transition-state theory on rev-vdW-DF2//r2SCAN+rVV10 run on clean W(110) surface, reaction ZrCl4 → ZrCl3* + Cl* at a full inhibitor layer of aniline (bound by aniline → C6H6N* + ½ H2; 2.0 per nm²), less one molecule per cell,, 1.48 nm² periodic slab, gas held at 10 Pa (remark: not checked against measurements; with estimated vibrations) finished: Arrhenius activation energy at 250 °C, relative to the adsorbed state = 0.29 eV, log10 of the rate constant from the adsorbed state in s⁻¹ at 250 °C = 10.3, common logarithm of the rate coefficient for the reverse process (per second) at 250 °C = 12.7, log10(forward TOF / s⁻¹) at 250 °C, without the back reaction = 4.2
transition-state theory on rev-vdW-DF2//r2SCAN+rVV10 run on OH-terminated amorphous SiO₂ (4.1 OH nm⁻²), reaction O-H* + AlMe2(OiPr) → O-AlMe2* + iPrOH (AlMe2(OiPr) = isopropoxodimethylaluminium) at a full inhibitor layer of (dimethylamino)trimethylsilane (bound by SiMe3(NMe2) + H* → SiC3H9* + C2H7N; 2.8 per nm²), 1.45 nm² periodic slab, gas held at 10 Pa (remark: not checked against measurements; one patch of a glass that a learned potential made; the slab has a lower form; with estimated vibrations) finished: Arrhenius activation energy at 250 °C, relative to the adsorbed state = 0.75 eV, log10 of the rate constant from the adsorbed state in s⁻¹ at 250 °C = 1.8, common logarithm of the rate coefficient for the reverse process (per second) at 250 °C = 5.8, log10 of the probability of reaction per gas-surface collision at 250 °C = -11.9
transition-state theory on rev-vdW-DF2//r2SCAN+rVV10 run on clean Ru(0001) surface, reaction Ru(EtCp)2 → C14H17Ru* + H* (by C-H scission; Ru(EtCp)2 = bis(ethylcyclopentadienyl)ruthenium) at a full inhibitor layer of diethyl disulfide (bound by Et2S2 → 2 C2H5S*; 2.5 per nm²), less one molecule per cell,, 1.57 nm² periodic slab, gas held at 10 Pa (remark: not checked against measurements; with estimated vibrations) finished: Arrhenius activation energy at 250 °C, relative to the adsorbed state = 0.16 eV, log10 of the rate constant from the adsorbed state in s⁻¹ at 250 °C = 11.3, common logarithm of the rate coefficient for the reverse process (per second) at 250 °C = 5.3, log10 of the probability of reaction per gas-surface collision at 250 °C = 0.0
transition-state theory on r2SCAN+rVV10 run on amorphous Si₃N₄ with 4.3×10¹⁴ cm⁻² NH₂ and 4.3×10¹⁴ cm⁻² NH, reaction [C5H9O2]* + Ru(tmm)(CO)3 → [C5H9O2]Ru(tmm)(CO)2* + CO (Ru(tmm)(CO)3 = tricarbonyl(trimethylenemethane)ruthenium) at a full inhibitor layer of pivalic acid (bound by tBuCOOH + NH2* → C5H9O2* + NH3; 3.4 per nm²), less one molecule per cell,, 1.16 nm² periodic slab, gas held at 10 Pa (remark: not checked against measurements; its edge-sharing tetrahedra may be unusually reactive; one patch of a glass that a learned potential made; the slab has a lower form; with estimated vibrations) finished: Arrhenius activation energy at 250 °C, relative to the adsorbed state = 1.88 eV, log₁₀ of the Arrhenius prefactor for the surface reaction starting from the adsorbed state, in s⁻¹, at 250 °C = 13.5, log10 of the rate constant from the adsorbed state in s⁻¹ at 250 °C = -4.6, common logarithm of the rate coefficient for the reverse process (per second) at 250 °C = 9.9, log10 of the probability of reaction per gas-surface collision at 250 °C = -16.3
transition-state theory on rev-vdW-DF2//r2SCAN+rVV10 run on amorphous Al2O3 with 7.2 OH per nm², reaction O-H* + MoOCl4 → O-MoOCl3* + HCl at a full inhibitor layer of acetic acid (bound by AcOH + OH* → C2H3O2* + H2O; 5.4 per nm²), less one molecule per cell,, 1.11 nm² cell, gas at 10 Pa (remark: not checked against measurements; a surface atom is drawn up, over an unknown barrier; an unconfirmed saddle; one patch of a glass that a learned potential made; the reference layer relaxed to a lower form; the slab has a lower form; with estimated vibrations) finished: Arrhenius activation energy at 400 °C, relative to the adsorbed state = 1.69 eV, log10 of the rate constant from the adsorbed state in s⁻¹ at 400 °C = 0.6, common logarithm of the rate coefficient for the reverse process (per second) at 400 °C = 10.9, log10 of the probability of reaction per gas-surface collision at 400 °C = -11.2
transition-state theory on rev-vdW-DF2//r2SCAN+rVV10 run on clean TiN (100) facet, reaction [C2H3O2]* + MoO2Br2 → Br* + [C2H3O2]MoO2Br* at a full inhibitor layer of acetic acid (bound by AcOH → C2H3O2* + ½ H2; 5.6 per nm²), 1.78 nm² periodic slab, gas held at 10 Pa (remark: not checked against measurements; from a constrained structure, not a true saddle; the adsorbed precursor is ionized, so this holds only at about one per cell; the constraint may raise the top; with estimated vibrations) finished: Arrhenius activation energy at 400 °C, relative to the adsorbed state = 1.44 eV, log10 of the rate constant from the adsorbed state in s⁻¹ at 400 °C = 0.3, log10(forward TOF / s⁻¹) at 400 °C, without the back reaction = -8.8
transition-state theory on rev-vdW-DF2//r2SCAN+rVV10 run on OH-terminated amorphous Ta₂O₅ (4.7 OH nm⁻²), reaction O-[C3H9Si]* + Ru(EtCp)2 → O-Ru(EtCp)* + [C3H9Si]EtCp (Ru(EtCp)2 = bis(ethylcyclopentadienyl)ruthenium) at a full inhibitor layer of (dimethylamino)trimethylsilane (bound by SiMe3(NMe2) + H* → SiC3H9* + C2H7N; 3.9 per nm²), 1.27 nm² periodic slab, gas held at 10 Pa (remark: not checked against measurements; crowded by its periodic images; from a constrained structure, not a true saddle; one patch of a glass that a learned potential made; the slab has a lower form; with estimated vibrations) finished: Arrhenius activation energy at 250 °C, relative to the adsorbed state = 6.59 eV, log10 of the rate constant from the adsorbed state in s⁻¹ at 250 °C = -51.4
transition-state theory on ωB97M-V//r2SCAN+rVV10 run on amorphous HfO2 with 6.7 OH per nm², reaction [C2H3O2]* + Ru(tmm)(CO)3 → [C2H3O2]Ru(tmm)(CO)2* + CO (Ru(tmm)(CO)3 = tricarbonyl(trimethylenemethane)ruthenium) at a full inhibitor layer of acetic acid (bound by AcOH + OH* → C2H3O2* + H2O; 6.7 per nm²), less one molecule per cell,, 1.19 nm² cell, gas at 10 Pa (remark: not checked against measurements; an unconfirmed saddle; one patch of a glass that a learned potential made; with estimated vibrations) finished: Arrhenius activation energy at 250 °C, relative to the adsorbed state = 1.61 eV, log10 of the rate constant from the adsorbed state in s⁻¹ at 250 °C = -2.3, common logarithm of the rate coefficient for the reverse process (per second) at 250 °C = 5.2, log10 of the probability of reaction per gas-surface collision at 250 °C = -15.6
transition-state theory on rev-vdW-DF2//r2SCAN+rVV10 run on clean (001) surface of C54-TiSi₂, reaction [C4H9O3P]H* + MoCl5 → [C4H9O3P]MoCl4* + HCl at a full inhibitor layer of butylphosphonic acid (bound by BuPO3H2 → PC4H10O3* + H*; 3.8 per nm²), 1.57 nm² periodic slab, gas held at 10 Pa (remark: not checked against measurements; each molecule is taken to wait as the bound ion; from a constrained structure, not a true saddle; the adsorbed precursor is ionized, so this holds only at about one per cell; the constraint may raise the top; the products lie above the transition state; the slab has a lower form; with estimated vibrations) finished: Arrhenius activation energy at 400 °C, relative to the adsorbed state = 1.40 eV, log10 of the rate constant from the adsorbed state in s⁻¹ at 400 °C = 0.2
transition-state theory on optB88-vdW//r2SCAN+rVV10 run on clean Mo(110) surface, reaction Mo(PhEt)2 → C16H19Mo* + H* (by C-H scission; Mo(PhEt)2 = bis(ethylbenzene)molybdenum) at a full inhibitor layer of 3-hexyne (bound by hexyne → C6H9* + ½ H2; 3.3 per nm²), less one molecule per cell,, 1.54 nm² periodic slab, gas held at 10 Pa (remark: not checked against measurements; with estimated vibrations) finished: Arrhenius activation energy at 250 °C, relative to the adsorbed state = 0.61 eV, log10 of the rate constant from the adsorbed state in s⁻¹ at 250 °C = 6.6, common logarithm of the rate coefficient for the reverse process (per second) at 250 °C = 2.9
transition-state theory on rev-vdW-DF2//r2SCAN+rVV10 run on bare Cu(111), reaction [C4H9S]* + AlMe2(OiPr) → Me* + [C4H9S]AlMe(OiPr) (AlMe2(OiPr) = isopropoxodimethylaluminium) at a full inhibitor layer of butanethiol (bound by BuSH → C4H9S* + ½ H2; 6.1 per nm²), less one molecule per cell,, 1.48 nm² cell, gas at 10 Pa (remark: not checked against measurements; an unconfirmed saddle; with estimated vibrations) finished: Arrhenius activation energy at 250 °C, relative to the adsorbed state = 0.99 eV, log10 of the rate constant from the adsorbed state in s⁻¹ at 250 °C = 3.5, common logarithm of the rate coefficient for the reverse process (per second) at 250 °C = 11.4, log10 of the probability of reaction per gas-surface collision at 250 °C = -9.7